DFT results

Compound, Case, Functional, Energy relative to the unstrained structure [meV atom⁻¹], Tangential stress [GPa]
2H-SiC, sheared by +1.5% between the [0001] and [11-20] axes, EDIP (force field), 1.036, 2.128